| Crystal | Space group | System | Functional | Remark | net reaction energy per atom removed [eV] |
|---|---|---|---|---|---|
| CuCl2(001) | - | reaction Cu* + 2 Cl* + CH3OH(g) → Cu vacancy + CuCl(OCH3)(g) + HCl(g) at a top Cu atom (originally bonded to 4 Cl), 1.67 nm² cell | r2SCAN+rVV10 | this method missed its lab check on which materials etch; a lower magnetic state may exist | 4.11 |
| (111) CaF2 surface | - | reaction Ca* + 2 F* + 2 Hacac(g) → Ca vacancy + Ca(acac)2(g) + 2 HF(g) at a top Ca atom (originally bonded to 7 F), 1.52 nm² surface cell | rev-vdW-DF2//r2SCAN+rVV10 | r2SCAN+rVV10 missed its lab check on which materials etch | 4.93 |
| (100) HfF4 surface | - | reaction Hf* + 4 F* + 2 SiBr4(g) → Hf vacancy + HfF2Br2(g) + 2 SiFBr3(g) at a top Hf atom (originally bonded to 6 F), 1.52 nm² surface cell | rev-vdW-DF2//r2SCAN+rVV10 | r2SCAN+rVV10 missed its lab check on which materials etch | 2.17 |
| crystalline ScF3 | Pm-3m | etch reaction ScF3(s) + 2 CO(g) → ScF3(CO)2(g) | HSE06-D3(BJ)//r2SCAN+rVV10 | only r2SCAN+rVV10 has a lab check's verdict | 2.65 |
| (10-10) LaCl3 surface | - | reaction La* + 3 Cl* + THF(g) → La vacancy + LaCl3(THF)(g) at a top La atom (originally bonded to 8 Cl), 1.96 nm² surface cell | ωB97M-V//r2SCAN+rVV10 | not checked against measurements | 4.04 |
| F-covered amorphous HfO2 (6.7 F atoms/nm²) | - | reaction Hf* + 4 F* + 2 HBr(g) → Hf vacancy + HfF2Br2(g) + 2 HF(g) at a top Hf atom (originally bonded to 5 F and 1 O), 1.19 nm² surface cell | r2SCAN+rVV10 | this method missed its lab check on which materials etch; one patch of a glass that a learned potential made; the surface is metastable, as it has a lower form | 4.68 |
| fluorinated bixbyite In2O3(111), with 3.4 F per nm² | - | reaction In* + 3 F* + SiBr4(g) → In vacancy + InF2Br(g) + SiFBr3(g) at a top In atom (originally bonded to 3 O and 3 F), 1.78 nm² cell | ωB97M-V//r2SCAN+rVV10 | r2SCAN+rVV10 missed its lab check on which materials etch | 5.24 |
| α-AlF3(01-12) with one added AlF3 unit | - | reaction Al* + 3 F* + 3 SiH4(g) → AlH3(g) + 3 SiH3F(g) at the added Al atom (originally bonded to 5 F), 1.92 nm² cell | RPBE//r2SCAN+rVV10 | r2SCAN+rVV10 missed its lab check on which materials etch | 3.70 |
| crystalline SrF2 | Fm-3m | etch reaction SrF2(s) + 2 CH4(g) → Sr(CH3)2(g) + 2 HF(g) | r2SCAN+rVV10 | - | 10.29 |
| fluorinated α-Al2O3(0001), with 10.2 F per nm² | - | reaction Al* + 3 F* + 3 Sn(acac)2(g) → Al vacancy + Al(acac)3(g) + 3 SnF(acac)(g) at a top Al atom (originally bonded to 3 F and 3 O), in a rebuilt form of the surface, 1.37 nm² cell | rev-vdW-DF2//r2SCAN+rVV10 | r2SCAN+rVV10 missed its lab check on which materials etch; the starting site has a lower form; the surface has many rebuilt forms, and lower ones may exist | 2.34 |
| Ru(0001) with an adatom | - | reaction Ru* + 3 Hacac(g) → Ru(acac)3(g) + 1.5 H2(g) at the added Ru atom (originally bonded to 3 Ru), 1.57 nm² cell | r2SCAN+rVV10 | not checked against measurements | -0.87 |
| bare β-Ga2O3(010) | - | reaction Ga* + 3 HCl(g) + 2 PMe3(g) → Ga vacancy holding 3 H + GaCl3(PMe3)2(g) at a top Ga atom (originally bonded to 3 O), 1.37 nm² cell | rev-vdW-DF2//r2SCAN+rVV10 | not checked against measurements; the surface is metastable, as it has a lower form | -5.87 |